{"formula": "amorphous 1:1:2 indium-gallium-zinc oxide", "case": "In atom (with a share of the trapped electrons; neighbours O at 2.12, 2.18 and 2.50 Å; nearest metal Zn at 2.68 Å; 3.03 Å from the defect) at an O vacancy holding one H (charge -1; as H on metal; the missing O was bonded to 2 In and 2 Zn; nearest metals Zn at 1.9 Å, In at 2.1 Å, Zn at 2.7 Å, In at 3.0 Å and Ga at 3.2 Å)", "xc": "r2SCAN ΔSCF", "remark": "not checked against measurements; a learned potential made the glass; metals trap two of the electrons, and in HSE06 such forms are almost never as stable as charge +1; without the cell's charged background, about 0.2 eV higher per unit of positive charge", "In 3d core-level binding energy shift relative to the In average in the defect-free film [eV]": 0.09}
{"formula": "zircon-type hafnium silicate", "case": "B–B defect pair (B_Si–B_Si), charge -1, spin 1/2, about C1 symmetry, nucleus: B with 4 O at 1.44 to 1.63 Å, part of the defect, 1.63 Å from the atom with the most spin", "xc": "DFT-HSE06", "remark": "this charge is never the stable one; in a test radical the isotropic part was over 25% off the all-electron value", "isotropic hyperfine parameter a for ¹¹B [MHz]": -13.1, "¹¹B anisotropic hyperfine constant b (A∥ = a + 2b) [MHz]": 2.82}
{"formula": "amorphous Ga2O3 (a-Ga2O3)", "case": "Ga atom (bonded to 5 O; 2.37 Å from the defect) at interstitial H (charge -1; as a hydroxyl; nearest metals Ga at 2.4 Å, Ga at 2.5 Å, Ga at 2.7 Å, Ga at 3.3 Å and Ga at 3.3 Å)", "xc": "DFT-r2SCAN", "remark": "not checked against measurements; a learned potential made the glass; metals trap two of the electrons; includes a lasting rearrangement of the glass; without the cell's charged background, about 0.2 eV higher per unit of positive charge; with the core hole its sign may differ", "initial-state chemical shift of the Ga 1s binding energy from its mean in the defect-free film [eV]": -0.15, "initial-state Ga 1s core-level binding energy shift relative to the same atom in the defect-free structure [eV]": -0.44}
{"formula": "N diffusion from a deeper to a shallower site at Ni/Si-terminated NiSi(010)", "case": "axes b < a < c, the most weakly bound atom of an adsorbed layer of 10.4 N atoms/nm² (6 per cell), with the others left on the surface, from its most stable site up to 2.15 Å deep to that on the surface", "xc": "BEEF-vdW + harmonic transition-state theory on rescaled rev-vdW-DF2 geometries and vibrations", "remark": "not checked against measurements; a host atom moved far off its site; metastable, as a structure with a displaced host atom lies lower; a lower route may have been missed; a lower minimum on the inner side makes the barrier from there higher; the saddle leads to a state with a displaced host atom", "log₁₀ rate constant (s⁻¹) at 200 °C": 6.1, "log₁₀ rate constant (s⁻¹) at 300 °C": 7.3, "log₁₀ rate constant (s⁻¹) at 400 °C": 8.1}
{"formula": "bare bixbyite Y2O3(111) surface", "case": "reaction YCl3* + N2H4(g) → YCl3(N2H4)* at a top Y atom (originally bonded to 5 O), 1.94 nm² cell", "xc": "rev-vdW-DF2//r2SCAN+rVV10", "remark": "not checked against measurements; a state may be metastable", "reaction energy of the ligand's uptake [eV]": -0.53}
{"formula": "alpha-AlF3 (01-12) slab with one surplus AlF3 formula unit on the surface", "case": "ligand transfer F* + AlCl(CH3)2 → Cl* + AlF(CH3)2, which hands Cl to the added Al atom (originally bonded to 5 F; already with 2 Cl in place of as many F), 1.92 nm² cell", "xc": "HSE06-D3(BJ)//r2SCAN+rVV10", "remark": "not checked against measurements", "adsorption energy E_ads prior to reaction, with negative values for exothermic adsorption [eV]": -2.24, "ΔE_rxn (separated reactants → separated products) [eV]": 0.20}
{"formula": "additional Cl atom in a-Ti35Si22N43", "case": "mean over cells, most stable site half filled in equilibrium with ideal Cl2 gas", "xc": "PBEsol on rescaled r2SCAN geometries", "remark": "not checked against measurements; a site's energy may be too low, if the glass itself settled; a most stable site has a host atom moved to another place, and a lower one may have been missed; the glass itself settled at a site, which makes this unsure; a learned potential made the glass", "log10 gas pressure (bar, 25 °C)": -47.5, "log10 gas pressure (bar, 100 °C)": -36.1, "log10 gas pressure (bar, 400 °C)": -16.1}
{"formula": "gallium nitride", "case": "F–Ge defect pair (F_N–Ge_Ga), charge +1, Cs symmetry, atom: the defect's F, with 3 Ga as neighbours", "xc": "HSE06 at r2SCAN's lattice", "Einstein wavenumber ν̃_E in the stiffest direction with the remaining atoms held fixed [cm⁻¹]": 325}